{"compound": "Ni3Fe4", "space_group": "No. 2", "method": "r2SCAN+DMFT at 600 K with a fixed double counting, paramagnetic, with an assumed rate for phonons", "DMFT-calculated specific electrical resistance at 600 K [μΩ-cm]": 76, "S(600 K) from paramagnetic DMFT [uV/K]": 0.0}
{"compound": "HfCuRbTe3", "space_group": "No. 63", "method": "r2SCAN+rVV10", "theoretical energy band gap [eV]": 0.00}
{"compound": "AgBa2O3", "space_group": "No. 71", "method": "GGA-PBEsol", "total magnetic moment per atom [μ_B/atom]": 0.00}
{"compound": "Nb3C4", "space_group": "Pm-3m", "system": "(211) surface", "method": "r²SCAN", "surface energy [J m⁻²]": 0.53}
{"compound": "Ta4N5", "space_group": "No. 87", "method": "r2SCAN+rVV10", "mass density [g/cm^3]": 13.20, "energy above the lowest-energy combination of other phases [meV/atom]": 41, "atomisation energy per atom [eV/atom]": 7.71, "total DOS at the Fermi energy [per eV per atom]": 0.16}
{"compound": "SnZrS", "space_group": "No. 129", "system": "(100) facet", "method": "r2SCAN+rVV10", "surface energy [J m⁻²]": 0.54}
{"compound": "RuFe4Si5", "space_group": "No. 51", "method": "GGA-PBEsol", "bulk modulus [GPa]": 261}
{"compound": "Au6Ag9KRb2", "space_group": "No. 65", "method": "r²SCAN", "ΔEf [eV/atom]": -0.12}
{"compound": "WB2S4", "space_group": "No. 194", "method": "r2SCAN+rVV10", "ΔEf [eV/atom]": -0.66}
{"compound": "Ga2BiGe4SbTe12", "space_group": "No. 1", "system": "temperature: 600, bands: hse06, carriers: holes, doping: 19", "method": "strained cells' levels (r2SCAN, without spin-orbit coupling)", "hole deformation potential [eV]": 1.7}
{"compound": "SiTe2", "space_group": "No. 72", "method": "HSE", "atomic volume [Å³/atom]": 40.6}
{"compound": "LiMg6AlO8", "space_group": "Fm-3m", "method": "r2SCAN+rVV10", "mass density [g/cm^3]": 3.57, "energy above the lowest-energy combination of other phases [meV/atom]": 7, "atomisation energy per atom [eV/atom]": 5.46}